DFT results

Hf4AlN3 (P63/mmc), neutral Al_N center (site 1 of 2), 48-atom cell, μ_i = μ_i(pure element) by PBE => formation energy 6.95 eV
CoNiGeSi (010) surface (P21/m), thickness t = 4.9 Å by PBEsol => surface energy 2.02 J/m²
LaAlGe, (110) film, about 8 Å thick by r2SCAN => work function 3.59 eV
delta-tungsten mononitride (P-6m2), Sb_W center, x_Sb = 25% by PBE => density of states within about 0.4 eV of the Fermi level 0.362 states/eV per atom
SrSnO2 (010) surface (P21/m), thickness t = 4.4 Å by HSE06@PBE => calculated smallest direct gap 3.048 eV
CdHgSSe (11-20) surface (P3m1), thickness t = 6.3 Å by LDA => mean distance to the nearest neighbour 2.492 Å, distance between the film's outermost nuclei 4.653 Å, shortest distance between two atoms 2.423 Å
tetragonal lead(II) tungstate (001) surface, thickness t = 6.0 Å by PBEsol => surface energy 0.32 J/m²
Zn2C (P42/mnm) by PET-MAD-S 1.6 (machine-learned potential) (remark: without LO-TO splitting) => highest zone-center phonon 598 cm⁻¹
WMoO4 (P-6m2), neutral V_Mo center, 24-atom supercell by LDA (remark: doubtful) => net spin moment of the cell 0.102 μB, largest spin moment on one atom 0.022 μB
HfZrO4 (I41/a), (110) surface, 3.6 Å film by PBEsol => ionization energy 6.13 eV
rhombohedral nickel subsulphide (0001) surface, thickness t = 14.0 Å by PBEsol => surface energy 1.55 J/m²
TiAu4 (110) surface (I4/m), thickness t = 4.5 Å by LDA => surface energy 1.55 J/m²
IrPtCoAl3 (P4mm) by PBE => density of states within about 0.2 eV of the Fermi level 0.374 states/eV per atom
CdSiCl6 (R3) by HSE06 => calculated smallest direct gap 5.117 eV
beta-tin(IV) nitride (0001) surface, thickness t = 5.2 Å by PBEsol => mean distance to the nearest neighbour 2.007 Å, distance between the film's outermost nuclei 4.778 Å, shortest distance between two atoms 1.935 Å
CuPt-ordered InGaSb2 by optB86b-vdW (remark: doubtful) => density of states within about 0.2 eV of the Fermi level 0.028 states/eV per atom